crystal, system, theory, remark, Q_Bader of C (ground state) [e], "Q_Bader of C (final state, incl. core-hole charge) [e]", adsorbate's uptake of Bader electrons in response to core ionisation (overstates the charge transfer), spread of the C 1s initial-state shifts across like atoms (highest minus lowest) [eV]
"hydroxylated α-cristobalite SiO₂(101) (single silanols, 4.9 OH/nm²)", "C atom (in C4H12NSi; bonded to 3 H and C; one of 2 alike) of the adsorbed product of the step O-H* + SiH2(NEt2)2 → O-SiH2(NEt2)* + HNEt2, surface coverage 0.61 nm⁻²", r2SCAN on r2SCAN+rVV10 geometries, the product may have lower forms, 0.01, -1.10, 0.06, 0.26